Q: What does DFT-PBE give for NiCu in R$\bar{3}$m, rhombohedral (lattice parameters set to PtCu values)?
A: The electronic DOS in a window of about ±0.2 eV centered on the Fermi energy is 1.179 states/eV per atom, the average v$_F$ is 2.827 10⁵ m/s, the spin polarization near E$_F$ is -59.12 % and the highest spin moment of any atom is 0.467 μ_B.